Formula; Symmetry; System; Functional; Frequency of the lowest Γ-point optical mode (negative values denote imaginary frequencies) [cm^-1]
sphalerite zinc selenide; -; +3% equibiaxial strain in (001); MACE-MPA-0 (machine-learned potential); 178.8
FeMn2PtNi4; P4mm; -; MACE-MPA-0 (machine-learned potential); 103.5